First-principles data

amorphous Ta91Ti9 oxide
functional: r2SCAN+rVV10
remark: a learned potential made the glass
harmonic phonon specific heat at 100 K: 0.132 kJ/(kg K)
harmonic phonon specific heat at 150 K: 0.193 kJ/(kg K)
harmonic phonon specific heat at 200 K: 0.241 kJ/(kg K)
harmonic phonon specific heat at 250 K: 0.278 kJ/(kg K)
harmonic phonon specific heat at room temperature: 0.305 kJ/(kg K)
harmonic phonon specific heat at 400 K: 0.342 kJ/(kg K)

melt-quenched amorphous Cu56Ca32B12
functional: DFT-r2SCAN
remark: a learned potential made the glass
harmonic phonon specific heat at 100 K: 0.318 kJ/(kg K)
harmonic phonon specific heat at 150 K: 0.390 kJ/(kg K)
harmonic phonon specific heat at 200 K: 0.427 kJ/(kg K)
harmonic phonon specific heat at 250 K: 0.448 kJ/(kg K)
harmonic phonon specific heat at room temperature: 0.461 kJ/(kg K)
harmonic phonon specific heat at 400 K: 0.476 kJ/(kg K)

glassy 43.9Nb2O5·37.4SiO2·18.7ZrO2
functional: r2SCAN+rVV10
remark: a learned potential made the glass; the cells have voids
harmonic phonon specific heat at 500 K: 0.628 kJ/(kg K)
harmonic phonon specific heat at 600 K: 0.655 kJ/(kg K)

melt-quenched amorphous Co61Cr26Zr13
functional: DFT-r2SCAN
remark: a learned potential made the glass
harmonic phonon specific heat at 500 K: 0.396 kJ/(kg K)
harmonic phonon specific heat at 600 K: 0.399 kJ/(kg K)

amorphous Ta88Si12 oxide
functional: r2SCAN+rVV10
remark: a learned potential made the glass
harmonic phonon specific heat at 100 K: 0.133 kJ/(kg K)
harmonic phonon specific heat at 150 K: 0.195 kJ/(kg K)
harmonic phonon specific heat at 200 K: 0.242 kJ/(kg K)
harmonic phonon specific heat at 250 K: 0.279 kJ/(kg K)
harmonic phonon specific heat at room temperature: 0.307 kJ/(kg K)
harmonic phonon specific heat at 400 K: 0.345 kJ/(kg K)

amorphous Fe73B16Ta11
functional: DFT-r2SCAN
remark: a learned potential made the glass
harmonic phonon specific heat at 500 K: 0.376 kJ/(kg K)
harmonic phonon specific heat at 600 K: 0.381 kJ/(kg K)

glassy 94Ta2O5·6Al2O3
functional: r2SCAN+rVV10
remark: a learned potential made the glass
harmonic phonon specific heat at 100 K: 0.130 kJ/(kg K)
harmonic phonon specific heat at 150 K: 0.190 kJ/(kg K)
harmonic phonon specific heat at 200 K: 0.237 kJ/(kg K)
harmonic phonon specific heat at 250 K: 0.272 kJ/(kg K)
harmonic phonon specific heat at room temperature: 0.299 kJ/(kg K)
harmonic phonon specific heat at 400 K: 0.335 kJ/(kg K)

glassy Ge14Se36S50
functional: r2SCAN+rVV10
remark: a learned potential made the glass
harmonic phonon specific heat at 100 K: 0.267 kJ/(kg K)
harmonic phonon specific heat at 150 K: 0.334 kJ/(kg K)
harmonic phonon specific heat at 200 K: 0.374 kJ/(kg K)
harmonic phonon specific heat at 250 K: 0.399 kJ/(kg K)
harmonic phonon specific heat at room temperature: 0.414 kJ/(kg K)
harmonic phonon specific heat at 400 K: 0.431 kJ/(kg K)

glassy Ge38Se54S8
functional: r2SCAN+rVV10
remark: a learned potential made the glass
harmonic phonon specific heat at 100 K: 0.225 kJ/(kg K)
harmonic phonon specific heat at 150 K: 0.274 kJ/(kg K)
harmonic phonon specific heat at 200 K: 0.299 kJ/(kg K)
harmonic phonon specific heat at 250 K: 0.313 kJ/(kg K)
harmonic phonon specific heat at room temperature: 0.321 kJ/(kg K)
harmonic phonon specific heat at 400 K: 0.330 kJ/(kg K)

glassy 31.5La2O3·46.2ZrO2·22.3Ta2O5
functional: r2SCAN+rVV10
remark: a learned potential made the glass
harmonic phonon specific heat at 500 K: 0.395 kJ/(kg K)
harmonic phonon specific heat at 600 K: 0.406 kJ/(kg K)

glassy Ge40Sb9Te51
functional: r2SCAN+rVV10
remark: a learned potential made the glass
harmonic phonon specific heat at 100 K: 0.189 kJ/(kg K)
harmonic phonon specific heat at 150 K: 0.213 kJ/(kg K)
harmonic phonon specific heat at 200 K: 0.223 kJ/(kg K)
harmonic phonon specific heat at 250 K: 0.228 kJ/(kg K)
harmonic phonon specific heat at room temperature: 0.231 kJ/(kg K)
harmonic phonon specific heat at 400 K: 0.233 kJ/(kg K)

glassy 90.5Ga2O3·9.5ZnO
functional: r2SCAN+rVV10
remark: a learned potential made the glass
harmonic phonon specific heat at 500 K: 0.586 kJ/(kg K)
harmonic phonon specific heat at 600 K: 0.607 kJ/(kg K)